Computed values

Crystal  Symmetry  Case  Method  Remark  Lattice thermal conductivity at 300 K (free paths limited by boundaries to 20 nm) [W/(m K)]  Lattice thermal conductivity at 300 K (free paths limited by boundaries to 100 nm) [W/(m K)]  Lattice thermal conductivity at 300 K (free paths limited by boundaries to 1000 nm) [W/(m K)]
3C-SiC  F-43m, #216  iodine substituting for carbon, charge +1, no free-carrier scattering, 1e20 defects/cm³  r²SCAN + T-matrix and Boltzmann transport  this method missed its lab check on dopants that give free carriers; the defect's scattering is probably a little low; may not be converged in the phonon mesh  29.2  63.1  98.3